reaction Rh(cod)(Cp)* + O* → Rh(cyclo[CH2CH2CHCHCH2CHCHCH])(Cp)* + OH* on Rh(111) precovered with 7.6 O per nm², 1.57 nm² cell, cod: 1,5-cyclooctadiene by optB88-vdW//rev-vdW-DF2 (remark: the same calculation in rev-vdW-DF2 missed its lab check on clean surfaces' barriers; the layer rearranges into a higher form than its reference, and a lower one may exist; the search may have missed a lower arrangement of the layer; the clean surface's cell may differ in width; it binds differently on the clean surface) → difference in gas-referenced transition-state energy between the covered and clean surfaces (covered − clean) 0.32 eV
N abstraction from N<sub>2</sub>O* to give NO* and N* on Ru(0001) bearing 1.3 PhEt per nm², 1.59 nm² cell, PhEt: ethylbenzene by r²SCAN+rVV10//rev-vdW-DF2 (remark: the same calculation in rev-vdW-DF2 missed its lab check on clean surfaces' barriers; the clean surface's value is doubtful; the clean surface's cell may differ in width) → difference in gas-referenced transition-state energy between the covered and clean surfaces (covered − clean) -0.16 eV